First-principles data

At the ωB97M-V//ωB97X-D3(BJ) level, the gas-phase dissociation InMe(NiPr2)⁻ → InMe⁻ + NiPr2 (remark: not checked against measurements) shows a reaction energy for dissociation at 0 K of 2.52 eV.
At the r2SCAN+rVV10 level, a polar Pca2_1 ZrO2(001) slab between the Ta faces of two TaC(111) electrodes shorted together (8 cation planes thick, rock-salt TaC strained to fit the film, abrupt single-domain model, polarization counted from cubic fluorite, at the interface that the polarization points toward) (remark: not checked against measurements) shows a N_contacts/A for O(film)–Ta(electrode) of 10.0 per nm², a shortest O(film)–Ta(electrode) distance of 2.08 Å, an interatomic distance averaged over O(film)···Ta(electrode) contacts of 2.19 Å, a N_contacts/A for Zr(film)–Ta(electrode) of 30.0 per nm², a shortest Zr(film)–Ta(electrode) distance of 2.93 Å and an interatomic distance averaged over Zr(film)···Ta(electrode) contacts of 3.40 Å.
According to PBE0-D3(BJ)//ωB97X-D3(BJ), the dissociative attachment process e + SiH2I2 → H + SiHI2⁻ in the gas phase (remark: not checked against measurements) has a thermodynamic threshold (T = 0 K) of 0.81 eV.
At the RPBE//rev-vdW-DF2 level, the fragmentation of surface-bound CHNH2 into NH2 and CH adsorbates on ZrSi2(021) (Si as the terminating layer, unit cell edges c < a < b) (remark: not checked against measurements) shows a reaction energy relative to isolated adsorbed species, without coadsorbate interactions of -1.44 eV.